{"formula": "niobium subcarbide (Nb2C)", "sg": "P-3m1, #164", "case": "crystal structure from r2SCAN", "xc": "HSE06 + Boltzmann transport with a constant relaxation time", "remark": "the same calculation in r2SCAN missed its lab check on Hall coefficients for a constant mean free path; the lattice has imaginary phonons at 295 K in one or more functionals", "ordinary weak-field Hall coefficient at 295 K (negative if electron-like) (field along a) [×10⁻¹⁰ m³/C]": -31.2, "ordinary weak-field Hall coefficient at 295 K (negative if electron-like) (field along c) [×10⁻¹⁰ m³/C]": -22.4, "ordinary weak-field Hall coefficient at 295 K (negative if electron-like) (averaged over directions) [×10⁻¹⁰ m³/C]": -28.3}
{"formula": "CaZn11", "sg": "I41/amd, #141", "case": "crystal structure from r2SCAN", "xc": "PBEsol + Boltzmann transport with a constant mean free path", "remark": "the same calculation in r2SCAN missed its lab check; the mean Hall coefficient's sign depends on the scattering that is assumed", "ordinary weak-field Hall coefficient at 295 K (negative if electron-like) (field along a) [×10⁻¹⁰ m³/C]": 2.82, "ordinary weak-field Hall coefficient at 295 K (negative if electron-like) (field along c) [×10⁻¹⁰ m³/C]": 1.32, "ordinary weak-field Hall coefficient at 295 K (negative if electron-like) (averaged over directions) [×10⁻¹⁰ m³/C]": 2.32}
{"formula": "Cu2Sb2Sr", "sg": "P4/nmm, #129", "case": "crystal structure from r2SCAN", "xc": "PBEsol + Boltzmann transport with a constant relaxation time", "remark": "the same calculation in r2SCAN missed its lab check on Hall coefficients for a constant mean free path; so anisotropic that a polycrystal's value can lie far from the mean", "ordinary weak-field Hall coefficient at 295 K (negative if electron-like) (field along a) [×10⁻¹⁰ m³/C]": 6.35, "ordinary weak-field Hall coefficient at 295 K (negative if electron-like) (field along c) [×10⁻¹⁰ m³/C]": 1.40, "ordinary weak-field Hall coefficient at 295 K (negative if electron-like) (averaged over directions) [×10⁻¹⁰ m³/C]": 4.70}
{"formula": "fluorite-type CoSi2", "sg": "Fm-3m", "case": "r2SCAN structure", "xc": "HSE06 + Boltzmann transport with a constant mean free path", "remark": "the same calculation in r2SCAN missed its lab check", "ordinary weak-field Hall coefficient at 295 K (negative if electron-like) [×10⁻¹⁰ m³/C]": 2.22}
{"formula": "AuLu2", "sg": "Pnma, #62", "case": "DFT-r2SCAN optimised structure, b0 < a0 < c0", "xc": "LAK + Boltzmann transport with a constant mean free path", "remark": "the same calculation in r2SCAN missed its lab check; the mean Hall coefficient's sign depends on the scattering that is assumed", "ordinary weak-field Hall coefficient at 295 K (negative if electron-like) (field along a) [×10⁻¹⁰ m³/C]": 8.23, "ordinary weak-field Hall coefficient at 295 K (negative if electron-like) (field along b) [×10⁻¹⁰ m³/C]": -20.1, "ordinary weak-field Hall coefficient at 295 K (negative if electron-like) (field along c) [×10⁻¹⁰ m³/C]": 8.29, "ordinary weak-field Hall coefficient at 295 K (negative if electron-like) (averaged over directions) [×10⁻¹⁰ m³/C]": -1.20}
{"formula": "GaLaNi", "sg": "P21/c, #14", "case": "structure optimized with r2SCAN, axes chosen so that c > b > a", "xc": "HSE06 + Boltzmann transport with a constant relaxation time", "remark": "the same calculation in r2SCAN missed its lab check on Hall coefficients for a constant mean free path", "ordinary weak-field Hall coefficient at 295 K (negative if electron-like) (averaged over directions) [×10⁻¹⁰ m³/C]": 1.92}
{"formula": "Tl5Y3", "sg": "Cmcm, #63", "case": "DFT-r2SCAN optimised structure, b0 < a0 < c0", "xc": "PBEsol + Boltzmann transport with a constant mean free path", "remark": "the same calculation in r2SCAN missed its lab check; a component's sign depends on the scattering that is assumed", "ordinary weak-field Hall coefficient at 295 K (negative if electron-like) (field along a) [×10⁻¹⁰ m³/C]": 2.52, "ordinary weak-field Hall coefficient at 295 K (negative if electron-like) (field along b) [×10⁻¹⁰ m³/C]": -5.47, "ordinary weak-field Hall coefficient at 295 K (negative if electron-like) (field along c) [×10⁻¹⁰ m³/C]": -3.06, "ordinary weak-field Hall coefficient at 295 K (negative if electron-like) (averaged over directions) [×10⁻¹⁰ m³/C]": -2.00}
{"formula": "CuSn3Zr5", "sg": "P63/mcm, #193", "case": "crystal structure from r2SCAN", "xc": "r2SCAN + Boltzmann transport with a constant relaxation time", "remark": "this method missed its lab check on Hall coefficients for a constant mean free path; a component's sign depends on the scattering that is assumed; may not be converged; so anisotropic that a polycrystal's value can lie far from the mean", "ordinary weak-field Hall coefficient at 295 K (negative if electron-like) (field along a) [×10⁻¹⁰ m³/C]": -1.17, "ordinary weak-field Hall coefficient at 295 K (negative if electron-like) (field along c) [×10⁻¹⁰ m³/C]": 2.97, "ordinary weak-field Hall coefficient at 295 K (negative if electron-like) (averaged over directions) [×10⁻¹⁰ m³/C]": 0.211}
{"formula": "tantalum dihydride (TaH2)", "sg": "Fm-3m, #225", "case": "crystal structure from r2SCAN", "xc": "PBEsol + Boltzmann transport with a constant mean free path", "remark": "the same calculation in r2SCAN missed its lab check", "ordinary weak-field Hall coefficient at 295 K (negative if electron-like) [×10⁻¹⁰ m³/C]": -1.72}
{"formula": "Ga10La2Ni", "sg": "I4/mmm, #139", "case": "crystal structure from r2SCAN", "xc": "HSE06 + Boltzmann transport with a constant relaxation time", "remark": "the same calculation in r2SCAN missed its lab check on Hall coefficients for a constant mean free path; a component's sign depends on the scattering that is assumed; so anisotropic that a polycrystal's value can lie far from the mean", "ordinary weak-field Hall coefficient at 295 K (negative if electron-like) (field along a) [×10⁻¹⁰ m³/C]": 10.8, "ordinary weak-field Hall coefficient at 295 K (negative if electron-like) (field along c) [×10⁻¹⁰ m³/C]": 5.15, "ordinary weak-field Hall coefficient at 295 K (negative if electron-like) (averaged over directions) [×10⁻¹⁰ m³/C]": 8.92}
{"formula": "B2ReTi2", "sg": "P4/mbm, #127", "case": "crystal structure from r2SCAN", "xc": "PBEsol + Boltzmann transport with a constant mean free path", "remark": "the same calculation in r2SCAN missed its lab check; a component's sign depends on the scattering that is assumed; so anisotropic that a polycrystal's value can lie far from the mean", "ordinary weak-field Hall coefficient at 295 K (negative if electron-like) (field along a) [×10⁻¹⁰ m³/C]": -0.100, "ordinary weak-field Hall coefficient at 295 K (negative if electron-like) (field along c) [×10⁻¹⁰ m³/C]": 3.39, "ordinary weak-field Hall coefficient at 295 K (negative if electron-like) (averaged over directions) [×10⁻¹⁰ m³/C]": 1.06}
{"formula": "ReGa3", "sg": "P42/mnm", "case": "r2SCAN structure", "xc": "LAK + Boltzmann transport with a constant relaxation time", "remark": "the same calculation in r2SCAN missed its lab check on Hall coefficients for a constant mean free path", "ordinary weak-field Hall coefficient at 295 K (negative if electron-like) (field along a) [×10⁻¹⁰ m³/C]": 2.27, "ordinary weak-field Hall coefficient at 295 K (negative if electron-like) (field along c) [×10⁻¹⁰ m³/C]": -25.3, "ordinary weak-field Hall coefficient at 295 K (negative if electron-like) (averaged over directions) [×10⁻¹⁰ m³/C]": -6.91}
{"formula": "NiP2Ta", "sg": "Pnma, #62", "case": "DFT-r2SCAN optimised structure, b0 < a0 < c0", "xc": "PBEsol + Boltzmann transport with a constant mean free path", "remark": "the same calculation in r2SCAN missed its lab check", "ordinary weak-field Hall coefficient at 295 K (negative if electron-like) (field along a) [×10⁻¹⁰ m³/C]": 11.1, "ordinary weak-field Hall coefficient at 295 K (negative if electron-like) (field along b) [×10⁻¹⁰ m³/C]": 2.78, "ordinary weak-field Hall coefficient at 295 K (negative if electron-like) (field along c) [×10⁻¹⁰ m³/C]": 2.33, "ordinary weak-field Hall coefficient at 295 K (negative if electron-like) (averaged over directions) [×10⁻¹⁰ m³/C]": 5.39}
{"formula": "Pt2Te3", "sg": "R-3m", "case": "r2SCAN structure", "xc": "r2SCAN with spin–orbit coupling + Boltzmann transport with a constant mean free path", "remark": "the same calculation in r2SCAN missed its lab check; without dispersion, so weakly bound layers or chains may lie too far apart; so anisotropic that a polycrystal's value can lie far from the mean", "ordinary weak-field Hall coefficient at 295 K (negative if electron-like) (field along a) [×10⁻¹⁰ m³/C]": 7.13, "ordinary weak-field Hall coefficient at 295 K (negative if electron-like) (field along c) [×10⁻¹⁰ m³/C]": 7.64, "ordinary weak-field Hall coefficient at 295 K (negative if electron-like) (averaged over directions) [×10⁻¹⁰ m³/C]": 7.30}
{"formula": "B2BeIr5Mg2", "sg": "P4/mbm, #127", "case": "crystal structure from r2SCAN", "xc": "r2SCAN + Boltzmann transport with a constant mean free path", "remark": "this method missed its lab check; may not be converged; so anisotropic that a polycrystal's value can lie far from the mean", "ordinary weak-field Hall coefficient at 295 K (negative if electron-like) (field along a) [×10⁻¹⁰ m³/C]": 2.67, "ordinary weak-field Hall coefficient at 295 K (negative if electron-like) (field along c) [×10⁻¹⁰ m³/C]": 1.48, "ordinary weak-field Hall coefficient at 295 K (negative if electron-like) (averaged over directions) [×10⁻¹⁰ m³/C]": 2.27}
{"formula": "TaCoB2", "sg": "Pnma", "case": "r2SCAN structure, axes b < a < c", "xc": "PBEsol + Boltzmann transport with a constant relaxation time", "remark": "the same calculation in r2SCAN missed its lab check on Hall coefficients for a constant mean free path; a component's sign depends on the scattering that is assumed", "ordinary weak-field Hall coefficient at 295 K (negative if electron-like) (field along a) [×10⁻¹⁰ m³/C]": 3.84, "ordinary weak-field Hall coefficient at 295 K (negative if electron-like) (field along b) [×10⁻¹⁰ m³/C]": 1.66, "ordinary weak-field Hall coefficient at 295 K (negative if electron-like) (field along c) [×10⁻¹⁰ m³/C]": -0.403, "ordinary weak-field Hall coefficient at 295 K (negative if electron-like) (averaged over directions) [×10⁻¹⁰ m³/C]": 1.70}